Simulation summary

formula	system	functional	upward displacement of the CuCl after 16.71 fs [Å]	upward displacement of the CuCl after 34.4 fs [Å]	upward displacement of the CuCl after 56.17 fs [Å]	upward displacement of the CuCl after 79.01 fs [Å]	upward displacement of the CuCl after 106.93 fs [Å]	upward displacement of the CuCl after 142.66 fs [Å]
(111)-oriented copper with 4.6 × 10¹⁴ chlorine atoms/cm² added to its bare surface	recoil ejection of CuCl from the surface, kick along the outward normal to the group CuCl as a whole with ligands that it shared with its neighbours, which has 9 Cu-Cu and 2 Cl-Cu bonds to the surface and whose Cu lies 1.82 Å below the highest atom, 0.66 nm² cell at 0 K, one trajectory after a recoil of 5.135 eV	r2SCAN molecular dynamics	0.520	1.02	1.57	2.06	2.55	3.05